crystal & symmetry & system & theory & remark & result \\
\hline
intermetallic CoCu2Al4 & No. 166 & neutral missing Cu atom (VCu), 28-atom supercell & DFT-HSE06 & - & net spin magnetic moment per cell 7.041 Bohr magnetons; largest local magnetic moment (spin contribution) 1.778 Bohr magnetons \\
Cr3W4CN6 & P3m1 & V substituting for W (site 3 of 4), 8.33% V & SOGGA & doubtful: the cells may be in different spin or electronic states, so their differences needn't come from the stated change & net spin magnetic moment per cell 0.592 Bohr magnetons \\
Zn7S5SeTe & No. 160 & neutral missing Zn atom (VZn) (site 6 of 7), 42-atom supercell & r2SCAN+D3(BJ)-ATM & doubtful & net spin magnetic moment per cell 0.395 Bohr magnetons; largest local magnetic moment (spin contribution) 0.060 Bohr magnetons \\
tungsten selenide WSe2 & No. 187 & substitutional Ta on the W site (TaW) (site 1 of 3), 1-in-12 replacement & MGGAC & doubtful & net spin magnetic moment per cell 0.129 Bohr magnetons; largest local magnetic moment (spin contribution) 0.037 Bohr magnetons \\
layered perovskite K2ZnF4 & - & substitutional O on the F site (OF) (6-fold site), 1-in-20 replacement & r2SCAN+D3(BJ)-ATM & - & net spin magnetic moment per cell 1 Bohr magnetons; largest local magnetic moment (spin contribution) 0.826 Bohr magnetons \\
scheelite CaWO4 & - & substitutional Fe on the W site (FeW), x_Fe = 25% & LDA+U & - & net spin magnetic moment per cell 1.999 Bohr magnetons; largest local magnetic moment (spin contribution) 1.494 Bohr magnetons \\
zinc sulfide ZnS & No. 156 & substitutional As on the Zn site (AsZn) (site 1 of 8), 1-in-24 replacement & DFT-r2SCAN & - & net spin magnetic moment per cell 1 Bohr magnetons; largest local magnetic moment (spin contribution) 0.362 Bohr magnetons \\
Mn2RuC6N6 & No. 162 & neutral missing N atom (VN), 30-atom supercell & DFT-r2SCAN & doubtful & net spin magnetic moment per cell 3 Bohr magnetons; largest local magnetic moment (spin contribution) 4.399 Bohr magnetons \\
Rb2MgFeH6 & P-3m1 & neutral H vacancy, 60-atom cell & DFT-PBEsol & - & net spin magnetic moment per cell 1 Bohr magnetons; largest local magnetic moment (spin contribution) 0.425 Bohr magnetons \\
In5NP4 & No. 8 & neutral missing In atom (VIn) (site 2 of 5), 30-atom supercell & DFT-HSE06 & doubtful & net spin magnetic moment per cell 1 Bohr magnetons; largest local magnetic moment (spin contribution) 0.221 Bohr magnetons \\
tantalum vanadium oxide Ta2VO6 & No. 12 & substitutional Cl on the O site (Cl_{O}) (next to 1 Ta), 1-in-24 replacement & DFT-PBEsol & doubtful & net spin magnetic moment per cell 11 Bohr magnetons \\
Hf4SnS3Se7 & No. 156 & substitutional Nb on the Hf site (NbHf) (site 2 of 4), 1-in-12 replacement & r2SCAN+D3(BJ) & - & net spin magnetic moment per cell 1 Bohr magnetons; largest local magnetic moment (spin contribution) 0.636 Bohr magnetons \\
epsilon-InSe & - & substitutional B on the Se site (BSe) (site 2 of 2), 1-in-16 replacement & r2SCAN+rVV10 & - & net spin magnetic moment per cell 1 Bohr magnetons; largest local magnetic moment (spin contribution) 0.301 Bohr magnetons \\
cesium potassium palladium fluoride CsK2PdF5 & No. 127 & neutral missing F atom (VF) (6-fold site), 36-atom supercell & DFT-r2SCAN & - & net spin magnetic moment per cell 1 Bohr magnetons; largest local magnetic moment (spin contribution) 0.616 Bohr magnetons \\
indium cobalt fluoride InCoF6 & No. 148 & substitutional Pb on the In site (PbIn), 1-in-4 replacement & r2SCAN+SOC & - & net spin magnetic moment per cell 14.99 Bohr magnetons; largest local magnetic moment (spin contribution) 3.159 Bohr magnetons; highest atom-resolved orbital moment mL in absolute value 0.188 Bohr magnetons \\
potassium copper phosphide K2CuP & No. 63 & neutral missing K atom (VK), 32-atom supercell & DFT (LDA) & doubtful & net spin magnetic moment per cell 0.203 Bohr magnetons; largest local magnetic moment (spin contribution) 0.038 Bohr magnetons \\
sodium nickel vanadium fluoride Na2NiVF7 & No. 74 & neutral missing vanadium atom (Va_{V}), 44-atom supercell & DFT-PBEsol & not the ground state; doubtful: two programs disagree under PBEsol & net spin magnetic moment per cell 11 Bohr magnetons \\
ordered CaSn0.75Ge0.25N2 & No. 166 & neutral missing Ca atom (VCa) (site 1 of 2), 32-atom supercell & DFT (LDA) & doubtful: the moment doesn't fit the electron count, so bands are partly filled on this k-mesh & net spin magnetic moment per cell 1.427 Bohr magnetons; largest local magnetic moment (spin contribution) 0.134 Bohr magnetons \\
3C-SiC & F-43m & Au substituting for Si, 1 in 27 & r2SCAN+D3(BJ) & doubtful & net spin magnetic moment per cell 0.185 Bohr magnetons; largest local magnetic moment (spin contribution) 0.023 Bohr magnetons \\
magnesium platinum oxide MgPtO3 & No. 161 & substitutional In on the Mg site (InMg), 1-in-8 replacement & MN15-L & doubtful: the moment doesn't fit the electron count, so bands are partly filled on this k-mesh & net spin magnetic moment per cell 0.650 Bohr magnetons; largest local magnetic moment (spin contribution) 0.071 Bohr magnetons \\
cadmium mercury zinc sulfide Cd2HgZn3S6 & No. 156 & substitutional As on the S site (AsS) (next to 1 Hg and 3 Zn), 1-in-18 replacement & r2SCAN+D3(BJ)-ATM & doubtful: the moment doesn't fit the electron count, so bands are partly filled on this k-mesh & net spin magnetic moment per cell 0.540 Bohr magnetons; largest local magnetic moment (spin contribution) 0.118 Bohr magnetons \\
fergusonite YNbO4 & C2/c & Pb substituting for Nb, 1 in 4 & AK13 & - & net spin magnetic moment per cell 1 Bohr magnetons; largest local magnetic moment (spin contribution) 0.204 Bohr magnetons \\
strontium ruthenium aluminum oxide Sr2RuAlO6 & No. 225 & neutral missing Sr atom (VSr), 40-atom supercell & DFT (LDA) & not the ground state & net spin magnetic moment per cell 4.086 Bohr magnetons; largest local magnetic moment (spin contribution) 0.605 Bohr magnetons \\
TlCrF6 & R-3 & neutral F vacancy, 32-atom cell & DFT-r2SCAN & - & net spin magnetic moment per cell 11 Bohr magnetons; largest local magnetic moment (spin contribution) 2.832 Bohr magnetons \\
Ti3GeO8 & P-4m2 & neutral O vacancy (site 2 of 4), 48-atom cell & DFT-r2SCAN & doubtful & net spin magnetic moment per cell 0.439 Bohr magnetons; largest local magnetic moment (spin contribution) 0.033 Bohr magnetons \\
La2W2O9 & P-1 & Ti substituting for La (site 1 of 2), 1 in 4 & DFT-r2SCAN & - & net spin magnetic moment per cell 1 Bohr magnetons; largest local magnetic moment (spin contribution) 0.682 Bohr magnetons \\
scandium titanium oxide Sc2TiO5 & No. 36 & substitutional Ca on the Sc site (CaSc) (site 1 of 2), 1-in-12 replacement & DFT-PBEsol & - & net spin magnetic moment per cell 1 Bohr magnetons; largest local magnetic moment (spin contribution) 0.438 Bohr magnetons \\
Ba2ScSbO6 & Fm-3m & Ge substituting for Sb, 1 in 4 & DFT-r2SCAN & doubtful & net spin magnetic moment per cell 0.328 Bohr magnetons; largest local magnetic moment (spin contribution) 0.027 Bohr magnetons \\
Ga3SiCN3 & No. 6 & neutral antisite N on the Ga sublattice (NGa) (site 1 of 3), 32-atom supercell & DFT-PBEsol & - & net spin magnetic moment per cell 2 Bohr magnetons; largest local magnetic moment (spin contribution) 0.591 Bohr magnetons \\
Rb4KI5 & Immm & neutral H interstitial, 30-atom cell & rev-vdW-DF2 & - & net spin magnetic moment per cell 1 Bohr magnetons \\
cesium scandium cobalt bromide Cs2ScCoBr6 & No. 164 & neutral missing Br atom (VBr), 30-atom supercell & DFT-r2SCAN & - & net spin magnetic moment per cell 4.999 Bohr magnetons; largest local magnetic moment (spin contribution) 1.972 Bohr magnetons \\
rubidium beryllium chloride RbBeCl3 & No. 12 & neutral H interstitial defect (H_{i}), 30-atom supercell & v2-sregTM & - & net spin magnetic moment per cell 1 Bohr magnetons \\